First-principles data

We ran SevenNet-l3i5 (machine-learned potential) on rhombohedral Al₅PAs₃Sb in R3m and found that its elastic stiffness constant C44 is 26.71 GPa, its Poisson's ratio νH in the Hill approximation is 0.293, its Vickers hardness (empirical model) is 4.488 GPa, its isotropic aggregate VP is 5.374 km/s, its isotropic aggregate VS is 2.908 km/s and its Debye characteristic temperature from elastic data is 334.0 K.